Formula, Symmetry, Theory, Result
rosiaite (PbSb2O6), -, r²SCAN, rms atomic displacement of lead per Cartesian direction at 0 K 0.037 Å; rms atomic displacement of antimony per Cartesian direction at 0 K 0.031 Å; rms atomic displacement of oxygen per Cartesian direction at 0 K 0.056 Å
Sc2GaVO6, #146, r2SCAN+U, rms atomic displacement of scandium per Cartesian direction at 0 K 0.041 Å; rms atomic displacement of gallium per Cartesian direction at 0 K 0.037 Å; rms atomic displacement of vanadium per Cartesian direction at 0 K 0.037 Å; rms atomic displacement of oxygen per Cartesian direction at 0 K 0.054 Å
CsAs4O6I, #191, r2SCAN+rVV10, rms atomic displacement of cesium per Cartesian direction at 0 K 0.046 Å; rms atomic displacement of arsenic per Cartesian direction at 0 K 0.041 Å; rms atomic displacement of oxygen per Cartesian direction at 0 K 0.061 Å; rms atomic displacement of iodine per Cartesian direction at 0 K 0.047 Å
ordered Ga0.75Al0.25P, #215, r²SCAN, rms atomic displacement of gallium per Cartesian direction at 0 K 0.042 Å; rms atomic displacement of aluminum per Cartesian direction at 0 K 0.050 Å; rms atomic displacement of phosphorus per Cartesian direction at 0 K 0.047 Å
ekanite (Ca2ThSi8O20), -, r²SCAN, rms atomic displacement of calcium per Cartesian direction at 0 K 0.050 Å; rms atomic displacement of thorium per Cartesian direction at 0 K 0.027 Å; rms atomic displacement of silicon per Cartesian direction at 0 K 0.041 Å; rms atomic displacement of oxygen per Cartesian direction at 0 K 0.063 Å
β-Y2NCl3, C2/m, r²SCAN, rms atomic displacement of yttrium per Cartesian direction at 0 K 0.039 Å; rms atomic displacement of nitrogen per Cartesian direction at 0 K 0.056 Å; rms atomic displacement of chlorine per Cartesian direction at 0 K 0.055 Å
kröhnkite-type Na2Cd(SeO4)2·2H2O, -, r²SCAN, rms atomic displacement of sodium per Cartesian direction at 0 K 0.078 Å; rms atomic displacement of cadmium per Cartesian direction at 0 K 0.043 Å; rms atomic displacement of hydrogen per Cartesian direction at 0 K 0.135 Å; rms atomic displacement of selenium per Cartesian direction at 0 K 0.041 Å; rms atomic displacement of oxygen per Cartesian direction at 0 K 0.068 Å
TaVO4, #14, r2SCAN+U, rms atomic displacement of tantalum per Cartesian direction at 0 K 0.028 Å; rms atomic displacement of vanadium per Cartesian direction at 0 K 0.038 Å; rms atomic displacement of oxygen per Cartesian direction at 0 K 0.053 Å
Zr3Cu4Ge2, P-62m, r²SCAN, rms atomic displacement of zirconium per Cartesian direction at 0 K 0.036 Å; rms atomic displacement of copper per Cartesian direction at 0 K 0.043 Å; rms atomic displacement of germanium per Cartesian direction at 0 K 0.037 Å
NaAcS2, #141, r2SCAN+rVV10, rms atomic displacement of sodium per Cartesian direction at 0 K 0.079 Å; rms atomic displacement of actinium per Cartesian direction at 0 K 0.033 Å; rms atomic displacement of sulfur per Cartesian direction at 0 K 0.057 Å
Li4WO5, #2, r²SCAN, rms atomic displacement of lithium per Cartesian direction at 0 K 0.089 Å; rms atomic displacement of tungsten per Cartesian direction at 0 K 0.029 Å; rms atomic displacement of oxygen per Cartesian direction at 0 K 0.054 Å
orthorhombic Ba2YCu3O7, -, r²SCAN, rms atomic displacement of barium per Cartesian direction at 0 K 0.035 Å; rms atomic displacement of yttrium per Cartesian direction at 0 K 0.036 Å; rms atomic displacement of copper per Cartesian direction at 0 K 0.039 Å; rms atomic displacement of oxygen per Cartesian direction at 0 K 0.061 Å